Simulation summary

crystal & symmetry & functional & result \\
\hline
YMg14Nb & Amm2 & DFT-r2SCAN & ⟨q$_{Bader}$⟩(Y) 0.91 e; ⟨q$_{Bader}$⟩(Mg) 0.32 e; ⟨q$_{Bader}$⟩(Nb) -5.27 e \\
V4Cr5Al & P4/mmm & DFT-r2SCAN & unscreened free-electron (Drude) plasma energy 4.49 eV; minimum unscreened ħω_p over polarizations 2.20 eV; ħω of the lowest plasmon 16.84 eV; solar absorptance α$_s$ (opaque) 46 %; fraction of daylight transmitted by a 10-nm-thick film 17 %; energy width ΔE of the hyperbolic window 0.00 eV \\
AcS$_2$ & P2$_1$/c, no. 14 & r2SCAN+rVV10 & V/N 25.3 A^3/atom \\
Ca2Te3O8 & P-1 & DFT-r2SCAN & Te 5s orbital occupancy per atom 1.3; barycentre of the filled part of the Te 5s band referenced to the valence band edge E$_v$ -8.04 eV; Te 5p orbital occupancy per atom 2.0; barycentre of the filled part of the Te 5p band referenced to the valence band edge E$_v$ -4.11 eV; O 2p orbital occupancy per atom 5.1; barycentre of the filled part of the O 2p band referenced to the valence band edge E$_v$ -2.41 eV \\
WRu2Pt4 & C2/m & DFT-r2SCAN & ⟨q$_{Bader}$⟩(W) 1.19 e; ⟨q$_{Bader}$⟩(Ru) 0.10 e; ⟨q$_{Bader}$⟩(Pt) -0.35 e \\
ZrTeSe$_4$ & P2/m, no. 10 & r2SCAN+rVV10 & effective hole mass along a direction tilted 3° from the normal to the a–b plane 0.11 m_e; effective mass of holes at 3° to the a-axis 0.69 m_e; b-axis hole mass m$_h$,b 0.72 m_e \\
SrScZn$_2$Ga$_2$ & P$\bar{3}$m1, no. 164 & DFT-r2SCAN & V/N 20.9 A^3/atom \\
Ba2Ca2Bi2Se & I4/mmm & r2SCAN+rVV10 & effective mass of electrons in the (001) plane 0.20 m_e; conduction-band effective mass along c 1.3 m_e \\